Computed values

Crystal; Space group; System; Functional; Result; measured
LaPdGe2Si; I4mm, no. 107; -1% biaxial strain in the (100) plane; HSE06 hybrid DFT; softest optical mode frequency at q = 0 (negative if unstable) 98.02 cm-1; -
Cd2HgTe3; P-4m2, no. 115; -; r2SCAN meta-GGA; "softest optical mode frequency at q = 0 (negative if unstable) 20.03 cm-1; average lattice thermal conductivity at 300 K 1.233 W/m·K; in-plane (⊥ c) lattice thermal conductivity at 300 K 1.361 W/m·K; lattice thermal conductivity in the c direction at 300 K 0.978 W/m·K; average lattice thermal conductivity of the isotopically pure crystal at 300 K 1.238 W/m·K"; -
W4S5Se3; P3m1, no. 156; at 0.5 GPa; rVV10; softest optical mode frequency at q = 0 (negative if unstable) 16.64 cm-1; -
InAlP2; Pmn21, no. 31; -; DFT (PBEsol); "softest optical mode frequency at q = 0 (negative if unstable) 53.11 cm-1; average lattice thermal conductivity at 300 K 26.89 W/m·K; average lattice thermal conductivity of the isotopically pure crystal at 300 K 26.96 W/m·K"; -
C15 YbCo2; -; +3% biaxial strain in the (001) plane, other dimensions held; r2SCAN meta-GGA; softest optical mode frequency at q = 0 (negative if unstable) 101.0 cm-1; -
L12 PtNi3; Pm-3m, no. 221; +2% biaxial strain in the (110) plane; r2SCAN meta-GGA; softest optical mode frequency at q = 0 (negative if unstable) 142.4 cm-1; -
Ba3Sr3P3ICl2; Cm, no. 8; -2.4% biaxial strain in the (001) plane; DFT (PBEsol); softest optical mode frequency at q = 0 (negative if unstable) 58.97 cm-1; -
Y6NbO12; R-3, no. 148; -; DFT (PBEsol); softest optical mode frequency at q = 0 (negative if unstable) 119.6 cm-1; -
K2CaZnF6; Fm-3m, no. 225; -; PET-MAD-S 1.6 (machine-learned potential); softest optical mode frequency at q = 0 (negative if unstable) -62.08 cm-1; -
TaTi3CN; Imm2; -; DFT (PBEsol); softest optical mode frequency at q = 0 (negative if unstable) 159.0 cm-1; -
CaO2; Pna21, no. 33; -; DFT (PBEsol); "softest optical mode frequency at q = 0 (negative if unstable) 133.9 cm-1; average ε∞ 3.512; long-wavelength index of refraction (isotropic average) 1.874"; CaO2 (tetragonal, I4/mmm): refractive index = 1.895 (at 589 nm)
Y2ScInN4; Cmmm, no. 65; +1.2% biaxial strain in the (001) plane; DFT (PBEsol); softest optical mode frequency at q = 0 (negative if unstable) 68.67 cm-1; -
ZrSe2Br2; C2/m, no. 12; -3.6% biaxial strain in the (001) plane, other dimensions held; rVV10; softest optical mode frequency at q = 0 (negative if unstable) 61.33 cm-1; -
NaTlCu2Te2; P-3m1; -; DFT (PBEsol); softest optical mode frequency at q = 0 (negative if unstable) 38.21 cm-1; -
Mn2N; P63/mmc, no. 194; +1.2% biaxial strain in the (0001) plane; DFT (PBEsol); softest optical mode frequency at q = 0 (negative if unstable) 168.2 cm-1; -
Y2ZnIn; Fm-3m, no. 225; +1.5% biaxial strain in the (110) plane; DFT-LDA; softest optical mode frequency at q = 0 (negative if unstable) 94.01 cm-1; -
θ-Al2O3; C2/m; -1.5% uniaxial strain along [010]; DFT (PBEsol); "softest optical mode frequency at q = 0 (negative if unstable) 181.4 cm-1; average ε∞ 3.196; long-wavelength index of refraction (isotropic average) 1.788"; "unstrained Al2O3 (phase not stated): electronic permittivity = 3.1 (from n squared); unstrained Al2O3 (sapphire, R-3c): refractive index = 1.76 (birefringent)"
MgScSi2; P4/mmm, no. 123; -; AM05; softest optical mode frequency at q = 0 (negative if unstable) 141.6 cm-1; -
Ag2ZnGeTe4; I-4, no. 82; -; r2SCAN meta-GGA; softest optical mode frequency at q = 0 (negative if unstable) 27.66 cm-1; -
FeRh2In; P4/mmm, no. 123; -4.5% uniaxial strain along [100]; MACE-MPA-0 (machine-learned potential); softest optical mode frequency at q = 0 (negative if unstable) 103.8 cm-1; -
CsClI6; R-3m, no. 166; -; r2SCAN meta-GGA; "softest optical mode frequency at q = 0 (negative if unstable) -67.18 cm-1; average ε∞ 4.311; long-wavelength index of refraction (isotropic average) 2.076"; -
B3N2P; C222, no. 21; at 3 GPa; r2SCAN meta-GGA; "softest optical mode frequency at q = 0 (negative if unstable) 373.4 cm-1; average lattice thermal conductivity at 300 K 95.33 W/m·K; average lattice thermal conductivity of the isotopically pure crystal at 300 K 101.5 W/m·K"; -
Ca2Ge; Fm-3m, no. 225; -; PET-OMat-S (machine-learned potential); "softest optical mode frequency at q = 0 (negative if unstable) 152.1 cm-1; average lattice thermal conductivity at 300 K 4.654 W/m·K; average lattice thermal conductivity of the isotopically pure crystal at 300 K 4.780 W/m·K"; -
BaPt4Cd; F-43m, no. 216; +2% biaxial strain in the (001) plane; HSE06 hybrid DFT; softest optical mode frequency at q = 0 (negative if unstable) 56.21 cm-1; -